The As–vacancy pair (E center) in Ge (at the measured lattice, charge -2, spin 1/2, about Cs symmetry, nucleus: Ge with 4 Ge at 2.46 to 2.53 Å, 2.53 Å from the atom with the most spin, mean of 2 alike) was studied in PBEsol on HSE06 geometries (remark: probably depends on the cell's size; sensitive to the k-mesh; the isotropic part lacks core polarization), where its isotropic ⁷³Ge hyperfine coupling a equals -19.6 MHz and its axial ⁷³Ge hyperfine coupling b (A∥ = a + 2b) equals -2.60 MHz.